Simulation summary

[HSE] B3 TiC(110) slab, film thickness 8.3 Å (remark: doubtful: the step to a band edge, which was taken from another method's bands, may not hold here): calculated bandgap energy = 0.73 eV